Calculated properties

| compound | symmetry | case | theory | γ_surf [J/m^2] |
|---|---|---|---|---|
| L12 ScPd3 | Pm-3m | (111) surface, 4.6 Å film | GGA-PBEsol | 1.7 |